First-principles data

MgLaY, (100) film, about 8 Å thick
functional: GGA-PBEsol
density of states N(E) averaged over approximately EF ± 0.2 eV: 1.388 states/eV per atom

tetragonal Ta-Ru-Al compound TaRu₃Al₂(110) slab in P4/mmm, 6.5 Å film
functional: r2SCAN+SOC
remark: doubtful
density of states N(E) averaged over approximately EF ± 0.2 eV: 0.866 states/eV per atom

rhombohedral Ag-Cu-Al compound Ag₂CuAl₂(112̄0) slab in R3m, 8.6 Å film
functional: r²SCAN
density of states N(E) averaged over approximately EF ± 0.2 eV: 0.330 states/eV per atom

rhombohedral Ru-Pt compound RuPt in R3̄m
functional: DFT-LDA
density of states N(E) averaged over approximately EF ± 0.2 eV: 1.416 states/eV per atom
avg. Fermi velocity vF: 4.322 10⁵ m/s